DFT results

Compound & Space group & Theory & Result \\
\hline
Ba$_{4}$ScO$_{4}$ & I4/m & GGA-PBEsol & bulk elastic modulus 46 GPa \\
AgScP$_{2}$S$_{6}$ & P$\bar{3}$1c & MPB, on r²SCAN with the gap of HSE06 & lower wavelength bound of a waveguide's anomalous-dispersion regime 701 nm \\
In$_{3}$GeTe$_{4}$ & R$\bar{3}$m & r²SCAN+rVV10 & formation enthalpy -0.29 eV/atom \\
SrW$_{2}$O$_{6}$ & C2/m & Boltzmann equation in r²SCAN+U & κ$_{C}$/(κ$_{P}$ + κ$_{C}$) at room temperature (r2SCAN+U phonon BTE) 4.64 %; mean phonon Γ/ω at room temperature (r2SCAN+U BTE) 2.10 % \\